Within rev-vdW-DF2, CsRbCd2P2 in P4mm (+0.8% biaxial strain in the (001) plane) is found to have a strain energy per atom of 0.689 meV/atom and a mean in-plane stress σ∥ (positive = tensile) of 0.465 GPa.